DFT results

[N12] HfGeP (P4/nmm): heat of formation = -0.85 eV per atom
[DFT-HSE06] ordered In₀.₂₅Ga₀.₇₅Sb (No. 25) (remark: doubtful: it includes the strain energy of another functional's geometry): heat of formation = -0.23 eV per atom